First-principles data

According to PBEsol, the band of the N-H stretch of weakly hydrogen-bonded NH bonded to two Si (one mode per cell) at the reacting site before the step N-H* + Hf(NMe2)4 → N-Hf(NMe2)3* + HNMe2 on β-Si₃N₄(0001) surface terminated with 6.0 NH₂ and 6.0 NH per nm² (1.5 nm² surface cell) has a ⟨d⟩ of the stretching bonds of 1.040 Å. At the r²SCAN+rVV10 level, the band of the symmetric C-H stretch of CH3 bonded to C (mixed with the symmetric C-H stretch of CH2 bonded to two C; one mode per cell) at the reacting site after the step O-H* + Si(nPr)Cl3 → O-Si(nPr)Cl2* + HCl on α-cristobalite SiO₂(101) slab bearing 4.9 single silanols (≡Si-OH) per square nanometer of surface (1.6 nm² surface cell) (remark: the product may have lower forms) shows a ⟨d⟩ of the stretching bonds of 1.094 Å, a bond-projected interatomic force constant in Cartesian coordinates of 29.7 eV/Å² and a contrib. of named motion to band of 79 %. According to PBEsol, the band of the symmetric C-H stretch of CH3 bonded to N (2 modes per cell) at the reacting site after the step SiMe3(NMe2) → SiMe3* + NMe2* on clean (100) face of silicon with p(2×2)-ordered buckled dimers (1.2 nm² surface cell) (remark: the product may have lower forms) has a ⟨d⟩ of the stretching bonds of 1.112 Å. At the rev-vdW-DF2 level, the band of the N-H stretch of hydrogen-bonded NH bonded to three Al (one mode per cell) at the reacting site after the step N-H* + HfCl4 → N-HfCl3* + HCl on AlN(10-10), with one NH2 on each top Al and one H on each top N (0.9 nm² cell) (remark: the product may have lower forms) shows a ⟨d⟩ of the stretching bonds of 1.051 Å.